compound  symmetry  functional  remark  result
L21 AlCu2Sc  -  r2SCAN  not checked against measurements  Se,closed/SFS (area ratio, closed electron pockets to total Fermi surface) 41 %; relative Fermi surface area of closed hole-like pockets 59 %
C40 TaSi2  P6222  r2SCAN  not checked against measurements  open-sheet share of the Fermi surface area 82 %; relative Fermi surface area of closed hole-like pockets 18 %
AlNTi2  P6_3/mmc  r2SCAN  not checked against measurements  open-sheet share of the Fermi surface area 93 %; relative Fermi surface area of closed hole-like pockets 7 %
ScRu2  P63/mmc  r2SCAN  not checked against measurements  open-sheet share of the Fermi surface area 73 %; relative Fermi surface area of closed hole-like pockets 26 %